Relaxed structures from a DFT study of these cases:
- a regular C-C bond with added S near the interface of SiO2 on the polar faces of 4H-SiC (model 4)
- a regular C-C bond near the interface of SiO2 on the polar faces of 4H-SiC (model 4)

They can include metastable forms and reference structures, such as a clean host or a free molecule. Learned potentials proposed many of the starting structures, and made any amorphous part.

A periodic cell (C92H8O62SSi118, charge +2), relaxed in HSE06:
281
Lattice="11.0972 0 0 -0.4268 11.089 0 -0.2095 -0.4619 25.8273" pbc="T T T"
C 10.217 9.209 0.567
C 1.646 0.389 0.729
C 9.74 1.12 0.733
C 6.713 1.915 0.7
C 0.764 3.326 0.725
C 8.887 4.12 0.658
C 7.178 9.957 0.685
C 3.772 2.571 0.846
C 5.925 4.71 0.816
C 2.948 5.532 0.794
C -0.039 6.278 0.78
C 8.05 7.028 0.807
C 5.073 7.734 0.843
C 2.187 8.562 0.775
C 4.182 10.663 0.761
Si 6.32 0.148 1.261
Si 8.453 2.371 1.303
Si 10.597 4.567 1.349
Si 1.685 6.79 1.316
Si 9.774 7.518 1.32
Si 0.806 9.743 1.321
Si 8.922 10.454 1.261
Si 3.35 0.838 1.386
Si 0.353 1.605 1.354
Si 2.481 3.815 1.363
Si 7.63 5.301 1.383
Si 4.649 6.002 1.369
Si 6.774 8.237 1.393
Si 5.448 3.054 1.527
Si 3.844 8.969 1.527
C 6.356 0.128 3.204
C 0.368 1.598 3.247
C 8.476 2.349 3.222
C 10.609 4.557 3.247
C 1.669 6.791 3.233
C 9.771 7.525 3.23
C 0.8 9.725 3.227
C 8.917 10.461 3.191
C 3.359 0.846 3.279
C 2.495 3.812 3.267
C 7.63 5.292 3.275
C 4.663 6.016 3.275
C 6.783 8.257 3.277
C 5.482 3.059 3.364
C 3.814 8.987 3.363
Si 9.755 1.103 3.839
Si -0.046 6.291 3.845
Si 10.189 9.24 3.849
Si 7.208 9.987 3.846
Si 1.647 0.362 3.867
Si 6.786 1.831 3.884
Si 3.764 2.572 3.91
Si 0.788 3.324 3.868
Si 8.91 4.06 3.872
Si 5.931 4.797 3.91
Si 2.939 5.542 3.862
Si 8.069 7.025 3.869
Si 5.092 7.743 3.911
Si 2.08 8.5 3.883
Si 4.235 10.727 3.893
C -0.05 6.284 5.746
C 1.652 0.366 5.765
C 9.759 1.104 5.751
C 6.786 1.837 5.782
C 3.782 2.576 5.794
C 0.794 3.32 5.763
C 8.914 4.055 5.768
C 5.934 4.8 5.792
C 2.938 5.543 5.758
C 8.064 7.022 5.763
C 5.083 7.759 5.79
C 2.077 8.505 5.771
C 10.189 9.246 5.75
C 7.206 9.989 5.754
C 4.229 10.727 5.783
Si 8.063 0.612 6.398
Si 5.078 1.352 6.407
Si 2.072 2.094 6.39
Si 10.191 2.824 6.39
Si 7.215 3.563 6.399
Si 4.218 4.306 6.381
Si 1.227 5.048 6.364
Si 9.341 5.784 6.373
Si 6.358 6.528 6.391
Si 3.366 7.27 6.375
Si 0.368 8.009 6.374
Si 8.482 8.753 6.372
Si 5.506 9.493 6.397
Si 2.515 10.232 6.385
Si 10.615 10.969 6.379
C -0.049 -0.112 8.288
C 8.062 0.617 8.309
C 5.08 1.348 8.318
C 2.08 2.102 8.293
C 10.197 2.824 8.309
C 7.218 3.565 8.307
C 4.224 4.3 8.275
C 1.231 5.047 8.26
C 9.335 5.783 8.273
C 6.346 6.532 8.277
C 3.368 7.271 8.267
C 0.367 8.01 8.276
C 8.476 8.756 8.274
C 5.503 9.499 8.311
C 2.517 10.234 8.289
Si 2.944 5.539 8.844
Si 1.666 0.38 8.89
Si 9.763 1.099 8.93
Si 6.786 1.846 8.928
Si 3.792 2.577 8.883
Si 0.804 3.338 8.903
Si 8.928 4.064 8.916
Si 5.931 4.806 8.87
Si -0.053 6.271 8.864
Si 8.05 7.023 8.867
Si 5.071 7.77 8.889
Si 2.086 8.5 8.867
Si 10.181 9.252 8.875
Si 7.213 9.986 8.926
Si 4.215 10.715 8.936
C 2.956 5.538 10.72
C -0.047 6.265 10.748
C 8.044 7.023 10.743
C 1.675 0.39 10.792
C 9.755 1.097 10.849
C 3.799 2.575 10.798
C 0.814 3.344 10.837
C 8.935 4.066 10.834
C 5.929 4.814 10.759
C 5.072 7.776 10.789
C 2.085 8.493 10.751
C 10.181 9.255 10.76
C 7.211 9.994 10.842
C 6.779 1.851 10.855
C 4.207 10.708 10.882
Si 2.55 3.836 11.344
Si 4.645 6.049 11.348
Si 1.665 6.754 11.317
Si 9.765 7.51 11.304
Si 0.803 9.733 11.328
Si 0.374 1.601 11.405
Si 5.493 3.112 11.362
Si 7.635 5.302 11.381
Si 6.787 8.261 11.411
Si 6.352 0.119 11.49
Si 3.367 0.872 11.458
Si 8.49 2.352 11.474
Si 10.636 4.584 11.483
Si 3.762 8.951 11.453
Si 8.92 10.446 11.504
C 9.754 7.474 13.124
C 4.632 6.034 13.226
C 1.684 6.683 13.162
C 0.8 9.708 13.165
C 0.365 1.586 13.27
C 5.331 3.125 13.3
C 2.706 3.748 13.291
C 7.611 5.284 13.271
C 6.796 8.246 13.308
C 6.324 0.106 13.407
C 8.45 2.359 13.395
C 3.732 8.849 13.41
C 3.32 0.676 13.54
C 10.676 4.582 13.506
C 8.932 10.404 13.544
C 3.932 3.09 13.703
Si 8.117 7.017 13.812
Si 1.519 0.254 13.893
Si 5.894 4.88 13.867
Si 2.961 5.579 13.861
Si 0.001 6.455 13.926
Si 5.123 7.683 13.907
Si 1.883 8.384 13.914
Si 10.326 9.047 13.933
Si 9.753 1.11 13.982
Si 6.746 1.846 14.028
Si 0.864 3.256 13.956
Si 8.879 4.106 14.02
Si 4.231 10.509 13.993
Si 7.16 9.926 14.079
S 3.757 1.835 14.894
C 0.379 7.977 15.139
H 2.554 2.221 15.432
O 8.447 6.972 15.418
O 1.312 0.306 15.533
O 5.681 4.905 15.482
O 2.82 5.426 15.473
O 5.388 7.483 15.52
O 9.966 1.283 15.617
O 6.932 1.948 15.637
O 0.964 2.914 15.596
O 8.619 4.355 15.631
O 4.256 10.388 15.621
O 6.814 9.833 15.705
Si 0.365 1.475 16.201
H 0.38 8.026 16.22
Si 8.477 5.747 16.489
Si 5.625 6.198 16.499
Si 5.49 10.105 16.651
Si 2.899 5.488 17.104
Si 6.713 1.825 17.246
O 7.055 6.011 17.275
O 9.804 5.742 17.383
O 4.306 6.255 17.433
O 6.182 0.342 17.506
O 1.445 6.074 17.5
O 5.52 2.857 17.555
O 0.518 1.44 17.766
O 3.215 4.08 17.828
O 4.954 9.121 17.826
O 7.993 1.957 18.227
Si -0.011 6.209 18.24
O -0.321 7.769 18.541
Si 4.469 3.418 18.647
O 10.496 10.37 19.139
Si 0.225 0.857 19.257
O 3.94 -0.288 19.441
O 3.738 2.257 19.436
Si 4.594 9.596 19.36
O 0.054 5.24 19.544
Si -0.016 8.941 19.62
O 5.383 4.308 19.655
O 10.106 1.768 19.817
Si 8.485 1.955 19.8
O 1.583 9.005 19.77
O 5.955 10.022 20.047
O 1.595 0.93 20.104
Si 3.215 0.95 20.184
O 2.236 6.468 20.226
O 4.024 8.353 20.224
O 7.905 3.379 20.349
Si 2.518 8.014 20.644
O 7.955 0.766 20.767
Si 6.434 3.893 20.844
Si 1.078 5.453 20.768
O 8.256 9.287 20.961
O 10.559 8.459 21.067
Si 7.069 10.35 21.13
O 1.799 4.151 21.402
O 5.803 2.597 21.561
O 3.665 1.083 21.74
O 8.558 6.751 21.73
Si 9.148 8.253 21.808
O 6.541 5.142 21.854
O 0.381 6.172 22.035
O 2.129 8.197 22.215
Si 4.584 2.167 22.509
O 6.55 10.068 22.637
Si 7.475 6.103 22.752
O 3.799 3.519 22.916
Si 2.444 4.358 22.897
Si 1.377 7.007 23.037
O 2.596 5.936 23.301
O 6.623 7.372 23.38
O 9.203 8.553 23.41
Si 6.239 8.934 23.756
O 5.214 1.565 23.879
O 8.214 5.171 23.893
O 4.635 9.03 23.975
O 0.954 1.412 24.131
O 7.662 2.548 24.07
O 10.128 3.285 24.109
O 1.503 3.884 24.092
O -0.003 10.039 24.091
O 2.971 -0.338 24.168
O 0.333 7.448 24.19
Si 10.383 8.667 24.525
Si 8.652 3.739 24.588
Si 1.469 -0.002 24.698
Si 0.47 2.84 24.702
Si 6.275 2.282 24.872
Si 3.462 9.626 24.897
O 7.036 9.435 25.076
O 5.747 3.834 25.245
O 2.449 8.336 25.233
H 9.541 0.671 25.461
H 2.769 5.078 25.53
H -0.25 5.804 25.513
H 7.802 6.561 25.544
H 3.632 2.119 25.581
H 4.803 7.284 25.578

A periodic cell (C92H8O62SSi118, charge +1, net moment 1 μB), relaxed in HSE06:
281
Lattice="11.0972 0 0 -0.4268 11.089 0 -0.2095 -0.4619 25.8273" pbc="T T T"
C 10.212 9.211 0.567
C 1.642 0.391 0.732
C 9.735 1.123 0.735
C 6.708 1.918 0.705
C 0.76 3.329 0.728
C 8.882 4.121 0.666
C 7.172 9.963 0.682
C 3.767 2.572 0.85
C 5.919 4.714 0.823
C 2.942 5.532 0.797
C -0.044 6.28 0.779
C 8.043 7.03 0.811
C 5.066 7.735 0.845
C 2.182 8.562 0.776
C 4.177 10.663 0.764
Si 6.314 0.15 1.268
Si 8.448 2.372 1.312
Si 1.678 6.79 1.322
Si 9.767 7.519 1.325
Si 0.801 9.744 1.324
Si 8.916 10.457 1.265
Si 3.346 0.839 1.393
Si 0.348 1.607 1.359
Si 2.476 3.816 1.371
Si 10.592 4.569 1.356
Si 7.623 5.303 1.392
Si 4.643 6.003 1.377
Si 6.767 8.24 1.394
Si 5.442 3.056 1.534
Si 3.838 8.969 1.533
C 6.348 0.127 3.206
C 0.36 1.597 3.247
C 8.468 2.348 3.224
C 10.6 4.556 3.249
C 1.66 6.789 3.234
C 9.762 7.523 3.231
C 0.792 9.723 3.227
C 8.909 10.459 3.191
C 3.352 0.844 3.281
C 2.487 3.811 3.27
C 7.622 5.292 3.279
C 4.654 6.015 3.278
C 6.773 8.256 3.278
C 5.475 3.058 3.367
C 3.807 8.984 3.366
Si 9.746 1.102 3.844
Si 1.639 0.36 3.872
Si 6.778 1.831 3.892
Si 3.756 2.571 3.918
Si 0.78 3.323 3.875
Si 8.901 4.06 3.88
Si 5.923 4.796 3.92
Si 2.929 5.541 3.871
Si -0.055 6.29 3.854
Si 8.059 7.024 3.879
Si 5.083 7.74 3.921
Si 2.072 8.497 3.891
Si 10.18 9.238 3.855
Si 7.2 9.985 3.853
Si 4.227 10.725 3.901
C 9.747 1.1 5.747
C -0.062 6.281 5.749
C 10.179 9.241 5.749
C 1.641 0.362 5.763
C 6.777 1.834 5.782
C 3.771 2.574 5.793
C 0.781 3.318 5.762
C 8.902 4.053 5.77
C 5.922 4.796 5.795
C 2.926 5.54 5.76
C 8.051 7.017 5.769
C 5.071 7.751 5.795
C 2.067 8.499 5.773
C 7.197 9.983 5.754
C 4.22 10.721 5.784
Si 8.051 0.607 6.403
Si 5.067 1.349 6.412
Si 2.061 2.092 6.393
Si 10.177 2.821 6.396
Si 7.202 3.56 6.41
Si 4.206 4.305 6.39
Si 1.216 5.044 6.374
Si 9.33 5.78 6.385
Si 6.345 6.52 6.41
Si 3.354 7.263 6.392
Si 0.359 8.006 6.384
Si 8.472 8.747 6.382
Si 5.497 9.484 6.404
Si 2.504 10.226 6.391
Si 10.602 10.964 6.381
C -0.067 -0.119 8.277
C 8.047 0.607 8.305
C 5.067 1.343 8.31
C 2.065 2.1 8.283
C 10.178 2.818 8.304
C 7.202 3.56 8.311
C 4.21 4.299 8.274
C 1.216 5.042 8.263
C 9.323 5.777 8.279
C 6.331 6.518 8.297
C 3.352 7.26 8.281
C 0.357 8.006 8.28
C 8.467 8.745 8.279
C 5.494 9.483 8.307
C 2.504 10.226 8.285
Si 1.647 0.376 8.881
Si 9.746 1.093 8.932
Si 6.772 1.84 8.935
Si 3.779 2.579 8.885
Si 0.785 3.332 8.909
Si 8.911 4.057 8.928
Si 5.909 4.788 8.905
Si 2.927 5.525 8.874
Si -0.063 6.268 8.878
Si 8.037 7.012 8.885
Si 5.054 7.758 8.913
Si 2.074 8.495 8.886
Si 10.172 9.249 8.886
Si 7.202 9.976 8.929
Si 4.209 10.705 8.929
C 2.931 5.509 10.747
C 1.651 0.388 10.757
C 9.736 1.088 10.843
C 6.771 1.841 10.844
C 3.782 2.572 10.765
C 0.784 3.338 10.815
C 8.914 4.061 10.838
C 5.901 4.78 10.799
C -0.058 6.266 10.754
C 8.029 7.009 10.756
C 5.05 7.76 10.811
C 2.073 8.49 10.768
C 10.176 9.254 10.767
C 7.202 9.977 10.835
C 4.207 10.698 10.844
Si 1.657 6.744 11.345
Si 9.754 7.509 11.314
Si 0.8 9.748 11.344
Si 3.356 0.871 11.402
Si 0.355 1.602 11.396
Si 5.459 3.055 11.424
Si 2.514 3.787 11.397
Si 7.607 5.285 11.406
Si 4.616 6.025 11.387
Si 6.77 8.249 11.419
Si 6.349 0.114 11.469
Si 8.478 2.344 11.484
Si 10.617 4.583 11.484
Si 3.752 8.966 11.467
Si 8.906 10.44 11.507
C 9.747 7.505 13.131
C 1.694 6.687 13.191
C 0.841 9.797 13.188
C 3.391 1.016 13.329
C 0.336 1.606 13.256
C 2.626 3.658 13.317
C 7.566 5.271 13.291
C 4.595 6.028 13.261
C 6.777 8.242 13.311
C 6.349 0.118 13.375
C 8.46 2.357 13.414
C 5.305 3.006 13.373
C 3.726 8.963 13.445
C 10.643 4.611 13.489
C 8.915 10.405 13.535
C 3.745 2.545 13.738
Si 1.642 0.41 13.842
Si 8.099 7.014 13.808
Si 0.826 3.28 13.941
Si 5.819 4.794 13.886
Si 2.93 5.473 13.88
Si -0.005 6.48 13.924
Si 5.09 7.707 13.915
Si 1.891 8.42 13.917
Si 10.342 9.097 13.924
Si 4.197 10.722 13.932
Si 9.769 1.095 13.987
Si 6.742 1.851 14.01
Si 8.862 4.117 14.019
Si 7.136 9.93 14.055
C 0.375 8.013 15.134
O 8.438 6.983 15.416
O 1.508 0.47 15.498
S 3.728 2.595 15.542
O 5.659 4.917 15.516
O 2.821 5.429 15.518
O 5.373 7.515 15.528
O 10.043 1.185 15.621
O 6.893 1.951 15.645
O 0.849 3.015 15.589
O 8.612 4.361 15.641
O 4.237 10.673 15.593
O 6.748 9.872 15.683
H 4.14 1.314 15.782
Si 0.442 1.529 16.166
H 0.374 8.072 16.214
Si 8.467 5.76 16.483
Si 5.619 6.23 16.496
Si 5.443 10.211 16.614
Si 2.902 5.544 17.137
Si 6.727 1.869 17.255
O 7.05 6.037 17.279
O 9.794 5.764 17.387
O 6.197 0.388 17.546
O 1.445 6.139 17.523
O 4.314 6.311 17.454
O 5.533 2.903 17.616
O 0.565 1.454 17.747
O 4.854 9.212 17.758
O 3.215 4.183 17.963
O 8.011 2.013 18.228
Si -0.023 6.236 18.236
O -0.355 7.788 18.567
Si 4.483 3.484 18.712
O 10.503 10.399 19.138
Si 0.243 0.886 19.226
Si 4.57 9.635 19.32
O 3.931 -0.244 19.455
O 3.761 2.303 19.483
O 0.057 5.261 19.54
Si -0.024 8.968 19.624
O 5.417 4.349 19.714
O 10.119 1.787 19.802
Si 8.501 1.966 19.797
O 1.576 9.018 19.762
O 5.954 10.015 19.999
O 1.595 0.968 20.107
Si 3.211 0.99 20.201
O 2.251 6.481 20.229
O 4.017 8.382 20.185
O 7.927 3.375 20.391
Si 2.521 8.032 20.629
O 7.96 0.756 20.736
Si 1.084 5.471 20.757
Si 6.462 3.898 20.889
O 8.238 9.271 20.945
O 10.562 8.507 21.085
Si 7.056 10.342 21.096
O 1.798 4.169 21.404
O 5.809 2.604 21.592
O 8.58 6.759 21.75
O 3.654 1.103 21.762
Si 9.149 8.27 21.811
O 6.568 5.139 21.904
O 0.387 6.197 22.021
O 2.141 8.215 22.204
Si 4.577 2.183 22.527
O 6.531 10.067 22.606
Si 7.501 6.117 22.779
O 3.791 3.537 22.929
Si 2.436 4.377 22.9
Si 1.379 7.03 23.027
O 2.591 5.954 23.303
O 6.637 7.384 23.392
O 9.192 8.582 23.412
Si 6.238 8.948 23.75
O 5.203 1.574 23.896
O 8.242 5.187 23.919
O 4.634 9.032 23.975
O 0.978 1.426 24.133
O 7.653 2.563 24.072
O 10.122 3.267 24.115
O 1.484 3.907 24.088
O -0.013 10.06 24.095
O 2.969 -0.342 24.17
O 0.327 7.471 24.174
Si 10.376 8.684 24.526
Si 8.654 3.74 24.602
Si 1.471 0.006 24.704
Si 0.471 2.846 24.708
Si 6.272 2.29 24.883
Si 3.461 9.625 24.902
O 7.027 9.464 25.069
O 2.446 8.335 25.233
O 5.743 3.843 25.251
H 9.534 0.675 25.464
H 2.765 5.078 25.534
H -0.255 5.807 25.513
H 7.795 6.561 25.549
H 3.627 2.12 25.585
H 4.795 7.283 25.58

A periodic cell (C92H8O62SSi118, charge +1, net moment 1 μB), relaxed in HSE06:
281
Lattice="11.0972 0 0 -0.4268 11.089 0 -0.2095 -0.4619 25.8273" pbc="T T T"
C 10.212 9.213 0.57
C 1.643 0.393 0.732
C 9.736 1.123 0.734
C 6.706 1.916 0.698
C 0.759 3.33 0.729
C 8.881 4.123 0.657
C 7.172 9.959 0.682
C 3.767 2.573 0.849
C 5.92 4.712 0.82
C 2.944 5.533 0.798
C -0.042 6.281 0.78
C 8.045 7.029 0.807
C 5.068 7.734 0.845
C 2.183 8.563 0.778
C 4.177 10.664 0.763
Si 6.315 0.149 1.265
Si 8.447 2.373 1.305
Si 1.681 6.79 1.323
Si 9.769 7.52 1.323
Si 0.803 9.745 1.325
Si 8.916 10.457 1.264
Si 3.347 0.84 1.393
Si 0.348 1.608 1.359
Si 2.476 3.816 1.371
Si 10.591 4.57 1.353
Si 7.624 5.302 1.388
Si 4.645 6.002 1.377
Si 6.77 8.238 1.394
Si 5.444 3.055 1.531
Si 3.841 8.97 1.532
C 6.353 0.126 3.205
C 0.365 1.598 3.248
C 8.471 2.348 3.221
C 10.603 4.556 3.249
C 1.665 6.79 3.236
C 9.766 7.523 3.231
C 0.797 9.725 3.229
C 8.913 10.46 3.19
C 3.357 0.845 3.282
C 2.491 3.811 3.272
C 7.625 5.291 3.277
C 4.658 6.014 3.279
C 6.778 8.255 3.278
C 5.479 3.057 3.366
C 3.812 8.985 3.366
Si 9.751 1.103 3.843
Si 1.644 0.362 3.873
Si 6.782 1.83 3.891
Si 3.761 2.572 3.92
Si 0.784 3.323 3.876
Si 8.905 4.059 3.878
Si 5.926 4.795 3.919
Si 2.934 5.54 3.872
Si -0.051 6.29 3.852
Si 8.063 7.023 3.877
Si 5.088 7.739 3.92
Si 2.078 8.498 3.891
Si 10.186 9.239 3.853
Si 7.205 9.984 3.851
Si 4.233 10.726 3.901
C 9.756 1.101 5.748
C -0.055 6.282 5.748
C 10.187 9.243 5.748
C 1.651 0.366 5.766
C 6.783 1.833 5.785
C 3.779 2.576 5.798
C 0.79 3.319 5.766
C 8.908 4.051 5.769
C 5.927 4.794 5.797
C 2.933 5.54 5.764
C 8.058 7.016 5.767
C 5.078 7.75 5.796
C 2.076 8.501 5.775
C 7.206 9.982 5.752
C 4.23 10.724 5.787
Si 8.061 0.605 6.401
Si 5.073 1.351 6.421
Si 2.07 2.095 6.402
Si 10.186 2.822 6.396
Si 7.208 3.559 6.409
Si 4.212 4.304 6.398
Si 1.222 5.046 6.375
Si 9.336 5.78 6.38
Si 6.352 6.518 6.409
Si 3.361 7.263 6.393
Si 0.367 8.008 6.38
Si 8.482 8.746 6.379
Si 5.506 9.483 6.402
Si 2.513 10.229 6.391
Si 10.613 10.966 6.381
C -0.048 -0.116 8.279
C 8.064 0.603 8.302
C 5.075 1.348 8.327
C 2.077 2.107 8.298
C 10.189 2.82 8.308
C 7.209 3.557 8.31
C 4.215 4.299 8.288
C 1.223 5.046 8.265
C 9.331 5.776 8.273
C 6.34 6.513 8.296
C 3.36 7.26 8.287
C 0.368 8.009 8.275
C 8.483 8.742 8.276
C 5.508 9.479 8.304
C 2.519 10.233 8.284
Si 1.665 0.382 8.892
Si 9.764 1.092 8.93
Si 6.791 1.832 8.934
Si 3.787 2.584 8.919
Si 0.795 3.339 8.917
Si 8.916 4.058 8.922
Si 5.919 4.784 8.909
Si 2.93 5.526 8.882
Si -0.06 6.273 8.868
Si 8.046 7.01 8.88
Si 5.066 7.753 8.91
Si 2.084 8.505 8.88
Si 10.189 9.252 8.883
Si 7.218 9.97 8.923
Si 4.226 10.701 8.929
C -0.061 6.279 10.742
C 1.683 0.402 10.773
C 9.767 1.087 10.84
C 6.802 1.824 10.834
C 3.792 2.58 10.831
C 0.789 3.355 10.832
C 8.915 4.063 10.83
C 5.907 4.768 10.803
C 2.925 5.515 10.765
C 8.038 7.004 10.752
C 5.062 7.745 10.807
C 2.083 8.509 10.758
C 10.199 9.261 10.765
C 7.225 9.964 10.825
C 4.236 10.685 10.837
Si 1.647 6.775 11.322
Si 9.756 7.523 11.309
Si 3.401 0.852 11.428
Si 0.381 1.614 11.407
Si 5.504 3.034 11.442
Si 2.508 3.804 11.439
Si 7.604 5.284 11.406
Si 4.621 6.012 11.389
Si 6.782 8.24 11.413
Si 0.819 9.77 11.357
Si 6.38 0.095 11.468
Si 8.51 2.338 11.474
Si 10.601 4.606 11.474
Si 3.769 8.951 11.461
Si 8.925 10.439 11.497
C 9.729 7.548 13.123
C 1.625 6.808 13.154
C 0.853 9.866 13.209
C 3.526 0.859 13.34
C 0.392 1.653 13.269
C 7.529 5.271 13.291
C 4.57 5.981 13.264
C 6.781 8.222 13.304
C 6.399 0.077 13.373
C 8.559 2.348 13.399
C 5.503 2.91 13.357
C 2.361 3.923 13.395
C 3.747 8.885 13.43
C 10.542 4.693 13.466
C 8.937 10.406 13.513
Si 8.097 7.008 13.807
Si 1.72 0.467 13.884
Si 5.807 4.741 13.909
Si 2.847 5.697 13.892
Si -0.043 6.541 13.921
Si 5.107 7.659 13.911
Si 1.878 8.484 13.926
Si 10.347 9.133 13.916
Si 4.262 10.59 13.947
Si 9.826 1.074 13.981
Si 6.896 1.796 13.999
C 4.324 2.058 13.996
Si 0.613 3.373 13.981
Si 8.818 4.133 14.011
Si 7.171 9.9 14.056
S 3.202 3.166 14.684
H 4.718 1.662 14.944
C 0.363 8.053 15.14
O 8.458 6.963 15.41
O 1.571 0.603 15.526
O 5.626 4.885 15.534
O 2.765 5.709 15.52
O 5.39 7.479 15.523
O 10.064 1.088 15.616
O 7.011 1.886 15.629
O 0.608 3.105 15.617
O 8.589 4.347 15.637
O 4.282 10.542 15.588
O 6.804 9.816 15.683
Si 0.416 1.567 16.186
H 0.338 8.114 16.221
Si 8.47 5.744 16.483
Si 5.617 6.205 16.511
Si 5.485 10.145 16.614
Si 2.902 5.59 17.141
Si 6.748 1.813 17.226
O 7.055 6.02 17.275
O 9.799 5.744 17.383
O 6.261 0.324 17.532
O 5.514 2.812 17.513
O 4.328 6.316 17.49
O 1.444 6.131 17.588
O 0.531 1.487 17.763
O 3.238 4.143 17.789
O 4.895 9.166 17.778
O 8.008 2.002 18.227
Si -0.04 6.23 18.26
Si 4.476 3.427 18.588
O -0.384 7.784 18.572
O 10.493 10.398 19.128
Si 0.229 0.887 19.234
Si 4.573 9.621 19.322
O 3.935 -0.252 19.437
O 3.715 2.303 19.413
O 5.414 4.298 19.601
O 0.019 5.264 19.57
Si -0.037 8.968 19.621
O 10.107 1.779 19.826
Si 8.489 1.966 19.796
O 1.565 9.007 19.753
O 5.941 10.009 20.026
O 1.589 0.952 20.101
Si 3.208 0.991 20.164
O 2.232 6.475 20.248
O 4.003 8.375 20.19
O 7.918 3.385 20.369
Si 2.507 8.03 20.632
O 7.939 0.767 20.746
Si 6.437 3.909 20.818
Si 1.058 5.472 20.778
O 8.239 9.287 20.955
O 10.558 8.511 21.087
Si 7.049 10.351 21.108
O 1.772 4.168 21.418
O 5.791 2.634 21.559
O 3.655 1.123 21.724
O 8.571 6.765 21.736
O 6.539 5.169 21.819
Si 9.144 8.274 21.813
O 0.369 6.201 22.043
O 2.127 8.221 22.207
Si 4.573 2.198 22.502
O 6.534 10.073 22.622
Si 7.473 6.112 22.738
O 3.785 3.545 22.924
Si 2.428 4.381 22.905
Si 1.373 7.036 23.036
O 2.586 5.959 23.305
O 6.621 7.38 23.37
O 9.19 8.575 23.416
Si 6.234 8.942 23.748
O 5.202 1.584 23.87
O 8.201 5.168 23.88
O 4.63 9.033 23.976
O 0.97 1.429 24.134
O 7.655 2.549 24.071
O 10.121 3.282 24.111
O 1.488 3.91 24.102
O -0.02 10.064 24.098
O 2.965 -0.339 24.169
O 0.328 7.476 24.19
Si 10.372 8.686 24.529
Si 8.644 3.741 24.587
Si 1.467 0.009 24.703
Si 0.466 2.85 24.708
Si 6.266 2.286 24.871
Si 3.458 9.627 24.901
O 7.028 9.442 25.071
O 5.742 3.839 25.247
O 2.447 8.336 25.235
H 9.538 0.673 25.462
H 2.766 5.079 25.536
H -0.251 5.808 25.514
H 7.797 6.559 25.544
H 3.626 2.121 25.584
H 4.797 7.283 25.581
